Calculated properties

We ran PBE0 on NbVI<sub>6</sub> (P-31m, no. 162) (remark: doubtful) and found that its theoretical widest gap near the Fermi level is 1.714 eV and its theoretical gap between filled and empty levels is 1.714 eV.